r²SCAN+U gives RbV3O6 in C2/m a density of 3.67 g/cm³.